Simulation summary

gallium aluminum arsenide Ga3Al2As5 (Cm), Te atom occupying an As lattice site (site 4 of 5), 1 out of 15
functional: PBE+D3(BJ)
remark: doubtful: it includes the strain energy of another functional's geometry
substitution energy E_sub: 0.98 eV

Ti-Mo-Al compound TiMoAl6 (C2/m), Sn atom occupying an Al lattice site (next to 8 Al, 3 Mo and 1 Ti), 1 out of 18
functional: PET-OMAD-S (machine-learned potential)
substitution energy E_sub: 0.89 eV

cadmium zinc indium oxide CdZn2In2O6 (R3m), Mg atom occupying a Zn lattice site (site 1 of 2), 1 out of 8
functional: r2SCAN
substitution energy E_sub: -2.62 eV

magnesium aluminum oxide Mg3Al2O6 (R3m), Ga atom occupying a Mg lattice site (site 2 of 3), 1 out of 12
functional: PBEsol
substitution energy E_sub: 3.13 eV

tantalum niobium carbide TaNbC (C2/m), P atom occupying a C lattice site, biaxial ε∥ = +1.5% on (11-20), doping level 1/8
functional: r²SCAN+SOC
remark: doubtful: it includes the strain energy of another functional's geometry
substitution energy E_sub: 1.47 eV

CdZn2S2Se (P3m1), In atom occupying a Zn lattice site (next to 3 S and 1 Se), 1 out of 8
functional: MACE-MPA-0 (machine-learned potential)
substitution energy E_sub: 0.75 eV

cadmium sulphide (P63mc), I atom occupying a S lattice site (site 2 of 4), 1 out of 24
functional: PBE
substitution energy E_sub: 1.05 eV

Mg2Zn3Te5 (Cm), Bi substituting for Zn (site 3 of 3), 1 in 9
functional: LDA
remark: doubtful: it includes the strain energy of another functional's geometry
substitution energy E_sub: 2.17 eV

KAlGeO4 (P31c), Ga atom occupying a Ge lattice site, 1 out of 6
functional: PBEsol
substitution energy E_sub: 2.32 eV

BiSbSe2Te (Cm), Cl atom occupying a Se lattice site (site 1 of 4), 1 out of 12
functional: PET-OMat-S+D3(BJ) (machine-learned potential)
substitution energy E_sub: -0.74 eV

magnesium metasilicate (Imm2), Ge atom occupying a Si lattice site (site 1 of 2), 1 out of 6
functional: PBEsol
remark: doubtful: it includes the strain energy of another functional's geometry
substitution energy E_sub: 3.23 eV

Al2NP (R3m), Si atom occupying a P lattice site, 1 out of 7
functional: PBE+D3
remark: doubtful: it includes the strain energy of another functional's geometry
substitution energy E_sub: 2.23 eV

WSiC2 (P63mc), N substituting for C (4-fold site), 1 in 16
functional: PET-OMat-S (machine-learned potential)
substitution energy E_sub: -1.60 eV

indium gallium phosphide InGa2P3 (P3m1), Zn atom occupying a Ga lattice site (site 1 of 2), 1 out of 8
functional: r2SCAN
substitution energy E_sub: 0.94 eV

gallium aluminum phosphide Ga3Al4P7 (R3m), Zn atom occupying a Ga lattice site (site 3 of 3), 1 out of 9
functional: r2SCAN
substitution energy E_sub: 1.20 eV

GeSi5C5Sn (P3m1), Al atom occupying a Si lattice site (site 1 of 5), 1 out of 20
functional: vdW-DF-C09
remark: doubtful: it includes the strain energy of another functional's geometry
substitution energy E_sub: -0.41 eV